First-principles data

1. AgCuAl$_2$ (I$\bar{4}$m2), on the lattice of AgCuZn2: HSE06 density of electronic states g(E) within roughly 0.2 eV on either side of the Fermi level 0.286 states/eV per atom, ⟨v$_F$⟩ 10.47 10⁵ m/s
2. ReO3-type titanium trifluoride: optB88-vdW density of electronic states g(E) within roughly 0.2 eV on either side of the Fermi level 0.559 states/eV per atom, ⟨v$_F$⟩ 2.566 10⁵ m/s, spin polarization near the Fermi level 99.78 %, largest local spin magnetic moment μ$_{spin}$ 0.908 Bohr magnetons
3. MoN (molybdenum mononitride) (P6$_3$/mmc): TPSS density of electronic states g(E) within roughly 0.2 eV on either side of the Fermi level 0.383 states/eV per atom
4. Mg3Cu2Ag3 (P-62m), on the lattice of Mg3Pd2Ag3: OFR2 density of electronic states g(E) within roughly 0.2 eV on either side of the Fermi level 0.323 states/eV per atom
5. Ca$_3$GaO (Pm$\bar{3}$m), +1.6% biaxial strain in the (001) plane, other dimensions held: LDA density of electronic states g(E) within roughly 0.2 eV on either side of the Fermi level 0.765 states/eV per atom, elastic strain energy 3.799 meV atom⁻¹, mean in-plane normal stress in the tension-positive convention 2.083 GPa
6. BaMgCuAs$_2$ (I$\bar{4}$m2): OFR2 density of electronic states g(E) within roughly 0.2 eV on either side of the Fermi level 0.482 states/eV per atom
7. chalcopyrite CuTlTe$_2$, -1% biaxial strain in the (001) plane: rMS-RPBEl density of electronic states g(E) within roughly 0.2 eV on either side of the Fermi level 0.103 states/eV per atom
8. Ni$_2$AgSn (P6$_3$/mmc), on the lattice of Ni2InSn: HSE06 density of electronic states g(E) within roughly 0.2 eV on either side of the Fermi level 0.456 states/eV per atom
9. ZrNb$_3$Al$_2$C$_2$ (P3m1): HISS density of electronic states g(E) within roughly 0.2 eV on either side of the Fermi level 0.312 states/eV per atom
10. LaZn$_2$P$_2$ (I4/mmm): HSE06 density of electronic states g(E) within roughly 0.2 eV on either side of the Fermi level 0.235 states/eV per atom, arithmetic mean of the Voigt and Reuss shear moduli 43.93 GPa, VRH Young's modulus 111.8 GPa, stiffness matrix element C11 178.6 GPa, stiffness matrix element C12 46.10 GPa, stiffness matrix element C13 36.79 GPa
11. NiAu$_2$In (P4/mmm), on the lattice of PdAu2In: PBEsol density of electronic states g(E) within roughly 0.2 eV on either side of the Fermi level 0.592 states/eV per atom, ⟨v$_F$⟩ 5.053 10⁵ m/s, largest local spin magnetic moment μ$_{spin}$ 0.000 Bohr magnetons, free-carrier plasma energy averaged over all directions 5.681 eV, intraband plasma energy for polarisation parallel to the basal plane 6.033 eV, ω$_p$ ∥ c 4.901 eV
12. Ta$_3$WSi$_2$ (Fmm2): r²SCAN density of electronic states g(E) within roughly 0.2 eV on either side of the Fermi level 0.665 states/eV per atom, free-carrier plasma energy averaged over all directions 3.981 eV, direction-averaged ρλ 13.16 10⁻¹⁶ Ω m²
13. hexagonal zirconium monoxide: r²SCAN+SOC density of electronic states g(E) within roughly 0.2 eV on either side of the Fermi level 0.029 states/eV per atom
14. L12 VPd$_3$, +0.8% biaxial strain in the (111) plane: r²SCAN+rVV10 (remark: not the ground state) density of electronic states g(E) within roughly 0.2 eV on either side of the Fermi level 1.212 states/eV per atom, ⟨v$_F$⟩ 2.385 10⁵ m/s, spin polarization near the Fermi level 78.72 %, largest local spin magnetic moment μ$_{spin}$ 1.652 Bohr magnetons
15. VW (Fd$\bar{3}$m), on the lattice of TaW: LDA (VWN) density of electronic states g(E) within roughly 0.2 eV on either side of the Fermi level 1.148 states/eV per atom, ⟨v$_F$⟩ 4.223 10⁵ m/s
16. Rh$_2$Co$_3$Ni (C2/m), +1% uniaxial strain along [001]: HSE12s density of electronic states g(E) within roughly 0.2 eV on either side of the Fermi level 0.280 states/eV per atom, spin polarization near the Fermi level -3.04 %, largest local spin magnetic moment μ$_{spin}$ 2.552 Bohr magnetons, elastic strain energy 0.244 meV atom⁻¹, σ (uniaxial, tension positive) 0.711 GPa